| compound | symmetry | case | theory | remark | result |
|---|---|---|---|---|---|
| ZnGePAs | #9 | - | DFT (PBEsol) | - | directionally averaged hole effective mass (harmonic mean) 0.132 m_0; Voigt–Reuss–Hill shear modulus 45.51 GPa; Young's modulus (Voigt–Reuss–Hill average) 113.7 GPa; ν (Hill average) 0.249; longitudinal wave velocity of the polycrystalline aggregate 5.312 km/s |
| W2MoS4Te2 | #8 | - | r²SCAN+rVV10 | - | directionally averaged hole effective mass (harmonic mean) 0.903 m_0 |
| Al2Ga4N2P3As | #1 | - | r2SCAN meta-GGA | doubtful: the gap is so narrow that the bands may be inverted | directionally averaged hole effective mass (harmonic mean) 0.264 m_0 |
| Zr4Se2TeS5 | Cm | - | vdW-DF-cx | - | directionally averaged hole effective mass (harmonic mean) 0.353 m_0 |
| Zn4STeSe2 | #6 | - | HLE17 | - | directionally averaged hole effective mass (harmonic mean) 0.406 m_0 |
| CdZn3Te4 | Pmm2 | - | optB88-vdW | - | directionally averaged hole effective mass (harmonic mean) 0.192 m_0 |
| YInSe3 | #161 | - | r2SCAN meta-GGA | - | directionally averaged hole effective mass (harmonic mean) 0.718 m_0 |
| Li2RaGeSe4 | I-42m | - | r2SCAN meta-GGA | - | directionally averaged hole effective mass (harmonic mean) 0.854 m_0 |
| CaMoO4 (calcium molybdenum oxide) | #125 | - | DFT-LDA | doubtful | directionally averaged hole effective mass (harmonic mean) 1.899 m_0 |
| NiC4N2H8O4 | #12 | two-dimensional (2D) nanosheet, 1 layer | HSEsol | - | directionally averaged hole effective mass (harmonic mean) 0.948 m_0; largest local magnetic moment (spin contribution) 1.722 μB |
| KTlI2 | #12 | - | mTASK | - | directionally averaged hole effective mass (harmonic mean) 1.349 m_0 |
| Mn2GeBr6 | C2/m | - | HSE06 hybrid DFT | doubtful: differences from other cells or methods may come from unequal k-meshes, smearings or other settings | directionally averaged hole effective mass (harmonic mean) 1.052 m_0 |
| Y2Ag2S2TeSe | #1 | - | DFT-LDA | - | directionally averaged hole effective mass (harmonic mean) 0.434 m_0 |
| Fr3OI | P63/mmc | - | LDA (VWN) | doubtful | directionally averaged hole effective mass (harmonic mean) 1.568 m_0 |
| SnCl2 | C2/m | sheet, 2 layers | rVV10 | doubtful | directionally averaged hole effective mass (harmonic mean) 1.705 m_0 |
| Ca2Pb2TeS3 | #139 | - | DFT (PBEsol) | - | directionally averaged hole effective mass (harmonic mean) 0.138 m_0; Voigt–Reuss–Hill shear modulus 28.70 GPa; Young's modulus (Voigt–Reuss–Hill average) 73.09 GPa; highest Γ-point phonon frequency of the simulation cell 245.4 1/cm; formation energy referenced to the P4/mmm phases of CaPbTe2 and CaPbS2 66.52 meV/atom; ν (Hill average) 0.274 |
| CsZnI3 | C2/m | - | DFT (PBEsol) | - | directionally averaged hole effective mass (harmonic mean) 0.754 m_0; Voigt–Reuss–Hill shear modulus 3.82 GPa; Young's modulus (Voigt–Reuss–Hill average) 9.93 GPa; ν (Hill average) 0.301; longitudinal wave velocity of the polycrystalline aggregate 1.720 km/s |
| Zn2SiO4 | R-3 | - | WC | - | directionally averaged hole effective mass (harmonic mean) 2.938 m_0 |
| Ba2SnPb3Te6 | #8 | - | DFT (PBEsol) | - | directionally averaged hole effective mass (harmonic mean) 0.267 m_0; formation energy referenced to the P-3m1 phases of BaPb2Te3 and BaSn2Te3 0.797 meV/atom |
| PbGe3STe2Se | #8 | - | MGGAC | doubtful | directionally averaged hole effective mass (harmonic mean) 0.314 m_0 |
| Ca2MgO3 | #164 | - | r2SCAN meta-GGA | - | directionally averaged hole effective mass (harmonic mean) 0.945 m_0 |
| AgGaSeSO8 | Cm | - | MS2 | doubtful | directionally averaged hole effective mass (harmonic mean) 4.006 m_0 |
| TeSe2 | #5 | two-dimensional (2D) nanosheet, 2 layers | r²SCAN+D3(BJ)+SOC | - | directionally averaged hole effective mass (harmonic mean) 0.500 m_0 |
| CdInGaSiAs4 | #82 | - | DFT (PBEsol) | doubtful: the gap is so narrow that the bands may be inverted | directionally averaged hole effective mass (harmonic mean) 0.053 m_0 |
| IrPTe | #198 | - | TPSS | - | directionally averaged hole effective mass (harmonic mean) 0.328 m_0 |
| Cs2Ti2TeSe3 | #1 | - | DFT (PBEsol) | doubtful: the gap is so narrow that the bands may be inverted | directionally averaged hole effective mass (harmonic mean) 2.852 m_0 |
| SnGeSSe3 | #11 | - | OFR2 | - | directionally averaged hole effective mass (harmonic mean) 0.460 m_0 |
| Pb5SnTe6 | #12 | - | WC | - | directionally averaged hole effective mass (harmonic mean) 0.107 m_0 |
| MnC2O6 | R-3 | - | rVV10 | doubtful | directionally averaged hole effective mass (harmonic mean) 1.784 m_0 |
| Mo3S3SeTe2 | #8 | two-dimensional (2D) nanosheet, 1 layer | r²SCAN+D3(BJ) | - | directionally averaged hole effective mass (harmonic mean) 6.304 m_0 |
| CaMg2CdTe2Se2 | #139 | - | rMS-RPBEl | - | directionally averaged hole effective mass (harmonic mean) 0.681 m_0 |
| ZnMoO4 | C2/c | - | rVV10 | - | directionally averaged hole effective mass (harmonic mean) 1.420 m_0; Voigt–Reuss–Hill shear modulus 33.92 GPa; Young's modulus (Voigt–Reuss–Hill average) 85.63 GPa; ν (Hill average) 0.262 |